DFT results

Calculations on the TiGe2O6(001) surface (C2, no. 5) (5.8 Å film) with PBEsol+U (remark: doubtful: it includes the strain energy of another functional's geometry) yield a surface energy of 1.27 J/m².